DFT results

## hafnium silicon selenide (HfSiSe) (P4/nmm, no. 129), +2% biaxial strain in the (001) plane
DFT-r2SCAN results
remark: without LO-TO splitting
maximum zone-center phonon frequency (no LO-TO splitting): 336 cm-1

## Mg2PbSn2S5 (I4/mmm)
DFT-PBE results
remark: without LO-TO splitting
maximum zone-center phonon frequency (no LO-TO splitting): 327 cm-1